Calculated properties

With ωB97M-V (PySCF), we obtain for SiHF insertion into H$_3$Si-PH$_2$ an E$_{bind}$ of the complex of 49.15 kJ mol⁻¹, a ΔE‡_ins of 19.10 kJ mol⁻¹ and an overall reaction energy of -178.33 kJ mol⁻¹.

Calculations on the insertion reaction SiHCl + H$_3$Si–Cl → H$_3$Si–SiHCl–Cl with OrbMol (a learned potential, on PBE0 structures) yield an E$_{bind}$ of the complex of 26.23 kJ mol⁻¹, a ΔE‡_ins of 9.54 kJ mol⁻¹ and an overall reaction energy of -181.24 kJ mol⁻¹.

Calculations on the insertion of AlH into H3Si-I with CCSD(T) at the basis limit yield an E$_{bind}$ of the complex of 19.12 kJ mol⁻¹, a ΔE‡_ins of 24.54 kJ mol⁻¹ and an overall reaction energy of -191.28 kJ mol⁻¹.

Calculations on Al(CH$_3$) insertion into H$_3$Si-PH$_2$ with MP2 (PySCF) yield an E$_{bind}$ of the complex of 13.48 kJ mol⁻¹, a ΔE‡_ins of 44.79 kJ mol⁻¹ and an overall reaction energy of -145.32 kJ mol⁻¹.